Calculated properties

[r2SCAN+rVV10//rev-vdW-DF2] bond scission of adsorbed PF3 that gives PF2* and F* on molybdenum (110) (remark: the same calculation in rev-vdW-DF2 missed its lab check): barrier height from the adsorbed reactant to the transition state = 0.31 eV, E_a,app (from the gas-phase reactant) = -1.57 eV
[RPBE//rev-vdW-DF2] loss of H from the side group of cyclo[C(C(C)(CH))CCC(CH3)(O)CHCH]* to the surface, giving cyclo[C(C(C)2)CCC(CH3)(O)CHCH]* + H*, on Ru(10-11): barrier height from the adsorbed reactant to the transition state = 0.99 eV